First-principles data

* hexagonal AlCoPt in #194: EAM (force field) (remark: without LO-TO splitting) maximum zone-center phonon frequency (no LO-TO splitting) 332 cm⁻¹
* triclinic CuGeSiP3 in #1, Cm ordered phase, 71% dissimilar pairs: DFT-PBEsol density of states within about 0.4 eV of the Fermi energy 0.116 states/eV per atom
* rhombohedral CdGaInO4 in #160: MS2 harmonic mean of the directional hole effective masses 1.088 m_e
* cubic Ni4LuMg in #216: PET-OMat-S (machine-learned potential) mean atomic volume 14 Å³/atom